Ba1 C1 P2 (#166), (101̄0)-oriented surface, d_slab = 9.0 Å; GGA-PBEsol; ionisation energy: 4.49 eV
HfZr3O8 (P-4m2), Ta substituting for Zr (site 2 of 2), 16.7% Ta; r2SCAN meta-GGA; M_tot per cell: 1 μ_B; maximum atom-resolved spin moment: 0.701 μ_B
Ag8 O1 S3 (#216); DFT-LDA; V/N: 22.6 Å^3/atom
Ga1 O6 Y3 (#146); GGA-PBEsol; CBM effective mass: 0.44 m₀